Calculated properties

Ni2Cu5 in C2/m, (100) surface, 8.2 Å film by PBE → workfunction 4.59 eV
Tl4Ga4Se2TeS5 in Pm by PBEsol → average distance d_avg from Te to the 2 nearest atoms 2.624 Å, average distance d_avg from S to the 2 nearest atoms 2.328 Å
trigonal IrRh2Al3 in P-3m1, trigonal by vdW-DF-cx → electronic density of states near the Fermi level (within about 0.4 eV) 0.302 states/eV per atom
zircon-type LuPO4(110) in I41/amd, tetragonal, slab thickness = 4.8 Å by r²SCAN → electron affinity χ 2.88 eV